{"compound": "enargite-type Cu₃PS₄", "system": "-1.6% biaxial strain parallel to (001)", "method": "PBEsol", "remark": "doubtful", "average high-frequency dielectric constant": 10.22, "n_avg (long-wavelength limit, mean over directions)": 3.196}
{"compound": "Ba1 Mg1 Mo1 O6 Sr1", "space_group": "#216", "method": "AM05", "average high-frequency dielectric constant": 4.865, "n_avg (long-wavelength limit, mean over directions)": 2.206, "birefringence (n_e − n_o)": 0.000}
{"compound": "Zn8SeTe7", "space_group": "P-4m2", "method": "PBEsol", "remark": "doubtful: two programs disagree under PBEsol", "average high-frequency dielectric constant": 8.937, "n_avg (long-wavelength limit, mean over directions)": 2.989}
{"compound": "Al3 In1 O6", "space_group": "#8", "method": "PBEsol", "average high-frequency dielectric constant": 3.523, "n_avg (long-wavelength limit, mean over directions)": 1.877}
{"compound": "Bi1 Ca2 O1 Sb1 Sr2", "space_group": "#107", "system": "-1% uniaxial strain parallel to [001]", "method": "PBEsol", "remark": "doubtful", "average high-frequency dielectric constant": 9.588, "n_avg (long-wavelength limit, mean over directions)": 3.096}
{"compound": "Cl3 Cs2 I3 Te1", "space_group": "#42", "method": "PBEsol", "average high-frequency dielectric constant": 4.474, "n_avg (long-wavelength limit, mean over directions)": 2.115}
{"compound": "MgLuNO", "space_group": "Pmma", "method": "PBEsol", "remark": "doubtful", "average high-frequency dielectric constant": 5.069, "n_avg (long-wavelength limit, mean over directions)": 2.252}
{"compound": "BeHgMg2Se4", "space_group": "R3m", "method": "r2SCAN", "remark": "doubtful", "average high-frequency dielectric constant": 5.715, "n_avg (long-wavelength limit, mean over directions)": 2.391}